Calculated properties

We ran HSE06 hybrid DFT on a C atom (bonded to 4 Si at 1.88 to 1.91 Å; 2.8 Å from the defect's centre; 1.3 Å into the 4H-SiC from the interface at the Si face (0001) of 4H-SiC) at interstitial H (charge 0; spin moment 1 μB; 1.5 Å into the amorphous SiO2 from the interface at the Si face (0001) of 4H-SiC) in a stack of nitrided SiO2 layer on the basal faces of 4H-SiC (remark: one small model of the interface; includes a wider rearrangement of the stack; atoms move off their sites) and found that its IAO atomic charge of carbon in the electronic ground state is -1.04 e.